Simulation summary

According to r2SCAN+SOC, Pt₂PdGa in Fmmm, orthorhombic has an enthalpy of formation of -0.46 eV atom⁻¹.

According to DFT (LDA), PdAuSn₄ in P4/mmm, tetragonal has an enthalpy of formation of -0.28 eV atom⁻¹.